formula & space group & case & functional & result \\
\hline
Ca2SnO4 & Pbam & Ti on Sn's site & the study of a defect (r2SCAN, against HSE06's band edges, with one trapped carrier's self-interaction removed) & formation energy of the defect with the Fermi level at mid-gap, under growth conditions that favour it 0.49 eV \\
Cu$_{2}$ZnGeTe$_{3}$S & Cm & H interstitial & the study of a defect (r2SCAN+rVV10, against HSE06's band edges) & formation energy of the defect with the Fermi level at mid-gap, under growth conditions that favour it 1.65 eV \\
MoRe$_{2}$Se$_{4}$ & P1 & As-for-Se substitution & the study of a defect (r2SCAN+rVV10, against HSE06's band edges) & formation energy of the defect with the Fermi level at mid-gap, under growth conditions that favour it 0.35 eV \\
4H-silicon carbide & P6$_{3}$mc & Te-for-Si substitution & the study of a defect (r2SCAN, against HSE06's band edges) & formation energy of the defect with the Fermi level at mid-gap, under growth conditions that favour it 5.36 eV; defect formation energy E$_{f}$ (most stable site, E$_{F}$ at mid-gap, growth conditions favoring the defect) 5.36 eV \\
beta-magnesium molybdate & C2/m & Mg on the O site & the study of a defect (r2SCAN, against HSE06's band edges, with one trapped carrier's self-interaction removed) & formation energy of the defect with the Fermi level at mid-gap, under growth conditions that favour it 2.75 eV \\
ordered CuGa$_{0.5}$Al$_{0.5}$S$_{2}$ & I$\bar{4}$ & Ni interstitial & the study of a defect (r2SCAN, against HSE06's band edges) & formation energy of the defect with the Fermi level at mid-gap, under growth conditions that favour it 1.74 eV; interstitial formation energy at mid-gap (elemental reference) 1.67 eV \\
α-mercuric sulfide & - & F interstitial & the study of a defect (r2SCAN+rVV10, against HSE06's band edges) & formation energy of the defect with the Fermi level at mid-gap, under growth conditions that favour it 1.18 eV; interstitial formation energy at mid-gap (elemental reference) -1.33 eV \\
MgTa$_{2}$N$_{4}$ & Cmcm & Cu interstitial & the study of a defect (r2SCAN, against HSE06's band edges) & formation energy of the defect with the Fermi level at mid-gap, under growth conditions that favour it 1.66 eV; interstitial formation energy at mid-gap (elemental reference) 1.66 eV \\
Ga7AlP8 & F-43m & Pd on Al's site & the study of a defect (r2SCAN, against HSE06's band edges) & formation energy of the defect with the Fermi level at mid-gap, under growth conditions that favour it 1.98 eV; defect formation energy E$_{f}$ (most stable site, E$_{F}$ at mid-gap, growth conditions favoring the defect) 1.98 eV \\
ordered In$_{1.5}$Ga$_{0.5}$O$_{3}$ & Ia$\bar{3}$ & Br interstitial & the study of a defect (r2SCAN, against HSE06's band edges) & formation energy of the defect with the Fermi level at mid-gap, under growth conditions that favour it 5.15 eV; interstitial formation energy at mid-gap (elemental reference) 4.07 eV \\
Ca$_{2}$Hf$_{3}$O$_{8}$ & C2/m & Zn interstitial & the study of a defect (r2SCAN, against HSE06's band edges) & formation energy of the defect with the Fermi level at mid-gap, under growth conditions that favour it 0.83 eV; interstitial formation energy at mid-gap (elemental reference) 0.83 eV \\
tetradymite-type Bi$_{2}$Te$_{2}$Se & R$\bar{3}$m & Ag interstitial & the study of a defect (r2SCAN+rVV10, against HSE06's band edges) & formation energy of the defect with the Fermi level at mid-gap, under growth conditions that favour it 0.28 eV; interstitial formation energy at mid-gap (elemental reference) 0.28 eV \\